First-principles data

Calculations on a defect pair of interstitial H and a B-for-C substitution in 4H-silicon carbide (#186) (4H polytype, charge -1, spin 1/2, on the quasi-cubic site of C, about Cs symmetry, nucleus: C with 4 Si at 1.87 to 1.89 Å, 3.44 Å from the atom with the most spin) with DD-PBE0 on HSE06 geometries (remark: this charge is never the stable one) yield an isotropic ¹³C hyperfine coupling a of 32.2 MHz, an axial ¹³C hyperfine coupling b (A∥ = a + 2b) of 2.15 MHz and a net spin on the atom (in its Voronoi cell) of 0.024 electrons.

Calculations on As on C's site next to a vacancy of C in C (Fd-3m) (charge +1, spin 1, about D3d symmetry, nucleus: C with 4 C at 1.54 to 1.56 Å, 2.46 Å from the atom with the most spin, mean of 6 alike) with HSE yield an isotropic ¹³C hyperfine coupling a of 3.60 MHz, an axial ¹³C hyperfine coupling b (A∥ = a + 2b) of 1.20 MHz, a net spin on the atom (in its Voronoi cell) of 0.016 electrons, a net s spin on the atom (in its PAW sphere) of 0.001 electrons and a net p spin on the atom (in its PAW sphere) of 0.012 electrons.